Computed values

## Fe₈NbScZr₂ (210) surface in P4̄m2
r2SCAN+rVV10 results
surface energy γ: 2.8 J/m2

## C₃Cl₂O₆ (134̄4) surface in R3̄c
DFT-r2SCAN results
surface energy γ: 0.0 J/m2

## B₂Fe₄SiW (102) surface in I4/mcm
DFT-r2SCAN results
surface energy γ: 2.4 J/m2

## Fe₄La₃Sn₁₃ (110) surface in Pm3̄n
DFT-r2SCAN results
surface energy γ: 0.7 J/m2

## B₂Fe₂IrMn (110) surface in I4₁md
DFT-r2SCAN results
surface energy γ: 2.2 J/m2

## FeGaHHf (101) surface in P4/nmm
DFT-PBEsol results
surface energy γ: 1.9 J/m2

## Bi₂S₃Sb₂ (101̄1) surface in R3̄m
r2SCAN+rVV10 results
remark: perhaps lowered by a distortion
surface energy γ: 0.5 J/m2

## Re₃Si (011̄2) surface in R3̄c
DFT-PBEsol results
surface energy γ: 2.6 J/m2